First-principles data

| Crystal | Symmetry | Case | Functional | Result | experiment |
|---|---|---|---|---|---|
| SnGeSeTe | Pmn21 | +0.75% uniaxial strain parallel to [100] | rev-vdW-DF2 | unit cell dimension a 4.185 angstrom; b-axis lattice constant 11.43 angstrom; cell length c 4.688 angstrom; density 5.895 g/cm^3; ⟨dNN⟩ 2.775 angstrom; minimum distance from Sn to its nearest neighbors 2.970 angstrom | - |
| TaNbC2 | Cm | -3% uniaxial strain parallel to [100] | PBE | unit cell dimension a 10.20 angstrom; b-axis lattice constant 3.203 angstrom; cell length c 8.932 angstrom; density 11.15 g/cm^3; ⟨dNN⟩ 2.221 angstrom; minimum distance from C to its nearest neighbors 2.215 angstrom | - |
| TiTaSiGe | Pmmm | +1% uniaxial strain parallel to [100] | PBE | unit cell dimension a 3.651 angstrom; b-axis lattice constant 4.658 angstrom; cell length c 7.530 angstrom; density 8.545 g/cm^3; ⟨dNN⟩ 2.608 angstrom; minimum distance from Ge to its nearest neighbors 2.591 angstrom | - |
| Pt2Pd2GeSi3 | Pm | -1.5% uniaxial strain along [001] | r2SCAN | unit cell dimension a 5.665 angstrom; b-axis lattice constant 3.591 angstrom; cell length c 11.97 angstrom; density 10.36 g/cm^3; ⟨dNN⟩ 2.440 angstrom; minimum distance from Pt to its nearest neighbors 2.407 angstrom | - |
| Al4Se3S | P3m1 | +1.6% biaxial strain in the (0001) plane | r²SCAN+D3(BJ) | unit cell dimension a 3.752 angstrom; cell length c 16.16 angstrom; density 3.178 g/cm^3; ⟨dNN⟩ 2.425 angstrom; minimum distance from Al to its nearest neighbors 2.363 angstrom; distance from aluminum to the furthest atom in its first coordination sphere 2.571 angstrom | - |
| ZnB4Ge | Pmmm | under an applied pressure of 3 GPa | PBEsol | unit cell dimension a 3.031 angstrom; b-axis lattice constant 3.494 angstrom; cell length c 5.263 angstrom; density 5.400 g/cm^3; ⟨dNN⟩ 1.983 angstrom; minimum distance from Zn to its nearest neighbors 2.467 angstrom | - |
| Tb2Cr6Fe6Ni5 | R-3m | - | PBE | unit cell dimension a 8.396 angstrom; cell length c 12.32 angstrom | - |
| KTl2CrF6 | Fm-3m | - | PBE+U | unit cell dimension a 8.996 angstrom | - |
| MgFeO3 | R-3 | - | PBE | unit cell dimension a 4.954 angstrom; cell length c 13.71 angstrom; density 4.381 g/cm^3; ⟨dNN⟩ 1.919 angstrom; minimum distance from O to its nearest neighbors 1.894 angstrom; distance from oxygen to the furthest atom in its first coordination sphere 2.191 angstrom | - |
| Hf3AlN | Cmcm | biaxial ε∥ = +2.25%, (001) plane | PBE | unit cell dimension a 3.392 angstrom; b-axis lattice constant 11.64 angstrom; cell length c 8.751 angstrom; density 11.08 g/cm^3; ⟨dNN⟩ 2.387 angstrom; minimum distance from N to its nearest neighbors 2.251 angstrom | unstrained Hf3AlN (phase not stated): density = 11.2 g/cm³ (ceramic) |
| NaFeO2 (sodium ferrite) | R-3m | +0.8% uniaxial strain parallel to [0001] | LDA | unit cell dimension a 2.850 angstrom; cell length c 15.34 angstrom; density 5.117 g/cm^3; ⟨dNN⟩ 2.006 angstrom; minimum distance from Fe to its nearest neighbors 1.915 angstrom; distance from iron to the furthest atom in its first coordination sphere 1.915 angstrom | unstrained NaFeO2 (F5_1 type, R-3m): a = 3.03, c = 15.96 Å; unstrained NaFeO2 (phase not stated): density = 4.05 g/cm³ |
| ZrTiSi2 | Pmn21 | biaxial ε∥ = +0.5%, (001) plane | PBEsol | unit cell dimension a 3.720 angstrom; b-axis lattice constant 6.731 angstrom; cell length c 5.126 angstrom; density 5.052 g/cm^3; ⟨dNN⟩ 2.532 angstrom; minimum distance from Si to its nearest neighbors 2.435 angstrom | - |